First-principles data

| crystal | case | method | remark | result |
|---|---|---|---|---|
| cubic SrTiO3 (Pm-3m) with a 12.5% Ge fraction on the Ti sublattice (2.1×10²¹ cm⁻³) | periodic array of neutral dopants, at the undoped r2SCAN lattice, no spin-orbit coupling | r2SCAN | not checked against measurements | rms electron–impurity matrix element times supercell volume at momentum transfer 0.80 Å⁻¹, 0.09 eV from the band edge 85 eV Å³ |
| Br-doped wurtzite CdS (P6₃mc) with Br on 2.78% of the S sites (5.5×10²⁰ cm⁻³) | periodic array of neutral dopants, at the undoped r2SCAN+rVV10 lattice, no spin-orbit coupling | HSE06 on r2SCAN geometries | not checked against measurements | rms electron–impurity matrix element times supercell volume at momentum transfer 0.47 Å⁻¹, 0.85 eV from the band edge 55 eV Å³ |
| cubic ZnS (F-43m) containing 4.0×10²⁰ cm⁻³ substitutional Al on Zn sites (1.56% site fraction) | periodic array of neutral dopants, at the undoped r2SCAN lattice, no spin-orbit coupling | TASK on r2SCAN geometries | not checked against measurements | rms electron–impurity matrix element times supercell volume at momentum transfer 0.51 Å⁻¹, 0.81 eV from the band edge 79 eV Å³ |
| Hf-doped InGaZnO4 (R3m, 4% of In sites, 4.9×10²⁰ cm⁻³) | crystal with Ga and Zn in separate layers, periodic array of neutral dopants, at the undoped r2SCAN lattice, site symmetry 3m, no spin-orbit coupling | LAK on r2SCAN geometries | not checked against measurements; another form is close in energy, and other methods may prefer it | rms electron–impurity matrix element times supercell volume at momentum transfer 0.50 Å⁻¹, 0.80 eV from the band edge 14 eV Å³ |
| 2H-MoTe2 (P63/mmc) with S on 2.08% of the Te sites (5.4×10²⁰ cm⁻³) | bulk layered crystal, periodic array of neutral dopants, at the undoped r2SCAN+rVV10 lattice, no spin-orbit coupling | HSE06 on r2SCAN+rVV10 geometries | not checked against measurements | rms electron–impurity matrix element times supercell volume at momentum transfer 0.59 Å⁻¹, 0.02 eV from the band edge 3 eV Å³ |
| Se-site-doped 2H-WSe2 (P63/mmc) with an atomic ratio Te/(Se + Te) of 2.08% (6.7×10²⁰ cm⁻³) | bulk layered crystal, periodic array of neutral dopants, at the undoped r2SCAN+rVV10 lattice, no spin-orbit coupling | r2SCAN on r2SCAN+rVV10 geometries | not checked against measurements | rms electron–impurity matrix element times supercell volume at momentum transfer 0.64 Å⁻¹, 0.01 eV from the band edge 15 eV Å³ |
| wurtzite CdSe (P63mc) with Br on 6.25% of the Se sites (1.1×10²¹ cm⁻³) | periodic array of neutral dopants, at the undoped r2SCAN+rVV10 lattice, no spin-orbit coupling | HSE06 on r2SCAN geometries | not checked against measurements | rms electron–impurity matrix element times supercell volume at momentum transfer 0.45 Å⁻¹, 0.98 eV from the band edge 37 eV Å³ |
| 4H-SiC:Pb (P63mc, 1.56% of C sites, [Pb] = 7.6×10²⁰ cm⁻³) | periodic array of neutral dopants, site beside 4 Si (hexagonal), at the undoped r2SCAN lattice, site symmetry 3m, no spin-orbit coupling | TASK on r2SCAN geometries | not checked against measurements; another form is close in energy, and other methods may prefer it | rms electron–impurity matrix element times supercell volume at momentum transfer 1.18 Å⁻¹, 0.00 eV from the band edge 130 eV Å³ |
| rutile GeO2 (P42/mnm) with a 6.25% Sb fraction on the Ge sublattice (2.2×10²¹ cm⁻³) | periodic array of neutral dopants, at the undoped r2SCAN lattice, no spin-orbit coupling | TASK on r2SCAN geometries | not checked against measurements | rms electron–impurity matrix element times supercell volume at momentum transfer 0.90 Å⁻¹, 1.89 eV from the band edge 110 eV Å³ |
| rhenium-doped R3m InGaZnO4 with a dopant concentration of 1.4×10²¹ cm⁻³ (11.1% of the gallium sites) | crystal with Ga and Zn in separate layers, periodic array of neutral dopants, at the undoped r2SCAN lattice, site symmetry m, no spin-orbit coupling | TASK on r2SCAN geometries | not checked against measurements; another form is close in energy, and other methods may prefer it | rms electron–impurity matrix element times supercell volume at momentum transfer 0.73 Å⁻¹, 1.51 eV from the band edge 45 eV Å³ |
| AlAs (F-43m) with S on 6.25% of the As sites (1.4×10²¹ cm⁻³) | periodic array of neutral dopants, at the undoped r2SCAN lattice, no spin-orbit coupling | TASK on r2SCAN geometries | not checked against measurements | rms electron–impurity matrix element times supercell volume at momentum transfer 1.11 Å⁻¹, 0.00 eV from the band edge 34 eV Å³ |